DFT results

Calculations on the reaction Ru(Me-amd)2(CO)2* → Ru(CH3NC(CH3)NCH2)(Me-amd)(CO)2* + H* on Ru(10-11) (Me-amd: N,N'-dimethylacetamidinate) with harmonic transition-state theory on optB88-vdW//rev-vdW-DF2 (remark: the same calculation in rev-vdW-DF2 missed its lab check on barriers) yield a log10 of the forward rate constant in s⁻¹ (200 °C) of 7.4, a log10 of the forward rate constant in s⁻¹ (300 °C) of 8.2, a log10 of the forward rate constant in s⁻¹ (400 °C) of 8.7, a log10 of the backward rate constant in s⁻¹ (300 °C, per site at unit coverages) of 4.4 and a log10 of the reaction probability per collision from the gas (300 °C) of 0.0. With harmonic transition-state theory on r²SCAN+rVV10//rev-vdW-DF2, we obtain for the reaction Mo(C6H6)2* → Mo(cyclo[CCHCHCHCHCH])(C6H6)* + H* on Mo(110) (remark: the same calculation in rev-vdW-DF2 missed its lab check on barriers) a log10 of the forward rate constant in s⁻¹ (200 °C) of 7.1, a log10 of the forward rate constant in s⁻¹ (300 °C) of 8.2, a log10 of the forward rate constant in s⁻¹ (400 °C) of 9.0, a log10 of the backward rate constant in s⁻¹ (300 °C, per site at unit coverages) of -26.5 and a log10 of the reaction probability per collision from the gas (300 °C) of 0.0. Calculations on Rh(C<sub>2</sub>H<sub>4</sub>)(PF<sub>3</sub>)<sub>2</sub>(a) → Rh(PF<sub>3</sub>)<sub>2</sub>(a) + C<sub>2</sub>H<sub>4</sub>(a) on the rhodium (111) surface with harmonic transition-state theory on RPBE//rev-vdW-DF2 yield a log10 of the forward rate constant in s⁻¹ (200 °C) of 10.7, a log10 of the forward rate constant in s⁻¹ (300 °C) of 11.2, a log10 of the forward rate constant in s⁻¹ (400 °C) of 11.5 and a log10 of the backward rate constant in s⁻¹ (300 °C, per site at unit coverages) of 6.8.